Calculated properties

r²SCAN+U run on triclinic sodium magnesium nickel oxide Na4MgNi4O10 (No. 1) finished: effective mass of holes at an angle of 10° to [111] = 5.2 mₑ, effective mass of holes at an angle of 15° to [11−1] = 14 mₑ, effective mass of holes at an angle of 8° to [1−10] = 32 mₑ
DFT-r2SCAN run on monoclinic calcium lanthanum ruthenium oxide CaLa2RuO6 (No. 14) finished: b-axis hole mass m_h,b = 3.8 mₑ, hole effective mass at 9° from the c axis = 5.2 mₑ, valence-band hole effective mass at an angle of 9° to the reciprocal axis a* = 17 mₑ
r²SCAN+rVV10 run on C4H8CuN4O8 (C2/c) finished: hole effective mass along the c axis = 4.0 mₑ
r²SCAN+rVV10 run on YCuSnTeSe2 (Cmcm) finished: hole effective mass along the a axis = 0.22 mₑ, hole effective mass along the c axis = 0.91 mₑ, b-axis hole mass m_h,b = 1.4 mₑ
r²SCAN+U run on trigonal barium manganese hafnium oxide Ba3MnHf2O9 (No. 164) finished: hole effective mass m_h* in the (001) plane = 2.2 mₑ, hole effective mass along the c axis = 2.6 mₑ
r²SCAN+rVV10 run on monoclinic La4N2S3 (No. 12) finished: m* of holes at 10° from the normal to (001) = 0.89 mₑ, b-axis hole mass m_h,b = 1.8 mₑ, m_h* (10° from a) = 8.7 mₑ
r²SCAN+U run on Li3Mo(PO4)2 (C2/m) finished: valence-band hole effective mass at an angle of 3° to the reciprocal axis a* = 6.2 mₑ, b-axis hole mass m_h,b = 12 mₑ
DFT-r2SCAN run on tetragonal germanium oxide (No. 87) finished: hole effective mass m_h* in the (001) plane = 30 mₑ, hole effective mass along the c axis = 7.2 mₑ
DFT-r2SCAN run on monoclinic dysprosium(III) iodate (No. 14) finished: hole effective mass at 3° from the c axis = 2.1 mₑ, valence-band hole effective mass at an angle of 3° to the reciprocal axis a* = 6.2 mₑ, b-axis hole mass m_h,b = 7.7 mₑ
r²SCAN+rVV10 run on monoclinic cesium lanthanum yttrium telluride Cs3La2YTe6 (No. 12) finished: hole effective mass along the a axis = 0.54 mₑ, b-axis hole mass m_h,b = 0.55 mₑ, hole effective mass m_h* normal to the (001) plane = 3.0 mₑ
DFT-r2SCAN run on Y2MgSnO6 (R3) finished: hole effective mass m_h* in the (001) plane = 4.4 mₑ, hole effective mass along the c axis = 3.8 mₑ
DFT-r2SCAN run on Nb9O21(AsO4) (C2) finished: b-axis hole mass m_h,b = 3.5 mₑ, hole effective mass at 3° from the c axis = 10 mₑ, valence-band hole effective mass at an angle of 3° to the reciprocal axis a* = 11 mₑ
DFT-r2SCAN run on triclinic KCa2(HPO4)(H2PO4)3·2H2O (No. 1) finished: b-axis hole mass m_h,b = 24 mₑ
r²SCAN+U run on Ba2ScWO6 (R-3m) finished: hole effective mass m_h* in the (001) plane = 3.0 mₑ, hole effective mass along the c axis = 2.0 mₑ
r²SCAN+rVV10 run on monoclinic Zn2Cd2TeSe3 (No. 5) finished: m* of holes at 20° from the normal to (001) = 0.36 mₑ, b-axis hole mass m_h,b = 0.67 mₑ, m_h* (20° from a) = 1.5 mₑ
r²SCAN+rVV10 run on orthorhombic PbH4Se (No. 63) finished: hole effective mass along the c axis = 0.92 mₑ, hole effective mass along the a axis = 1.1 mₑ, b-axis hole mass m_h,b = 3.5 mₑ
r²SCAN+rVV10 run on rhombohedral lithium scandium gallium bromide Li2ScGaBr6 (No. 146) finished: hole effective mass m_h* in the (001) plane = 2.5 mₑ, hole effective mass along the c axis = 7.0 mₑ
r²SCAN+rVV10 run on monoclinic potassium actinium neptunium selenide K2AcNpSe4 (No. 10) finished: b-axis hole mass m_h,b = 0.32 mₑ
r²SCAN+rVV10 run on tetragonal cadmium gallium aluminum selenide CdGaAlSe4 (No. 82) finished: hole effective mass m_h* in the (001) plane = 1.1 mₑ, hole effective mass along the c axis = 0.92 mₑ
r²SCAN+rVV10 run on Tl5Se2Br (I4/mcm) finished: hole effective mass m_h* in the (001) plane = 0.38 mₑ, hole effective mass along the c axis = 0.16 mₑ
DFT-r2SCAN run on orthorhombic Ba2PO3N (No. 62) finished: b-axis hole mass m_h,b = 0.59 mₑ, hole effective mass along the c axis = 6.3 mₑ, hole effective mass along the a axis = 9.0 mₑ
r²SCAN+rVV10 run on orthorhombic Rb2SiAs2 (No. 72) finished: hole effective mass along the c axis = 0.44 mₑ, b-axis hole mass m_h,b = 1.6 mₑ, hole effective mass along the a axis = 2.7 mₑ
r²SCAN+U run on rhombohedral manganese metastannate (No. 167) finished: hole effective mass m_h* in the (001) plane = 2.0 mₑ
r²SCAN+rVV10 run on triclinic OsRb2BrCl6 (No. 2) finished: effective mass of holes in the [01−1] direction = 1.9 mₑ, valence-band hole effective mass at an angle of 5° to the reciprocal axis a* = 39 mₑ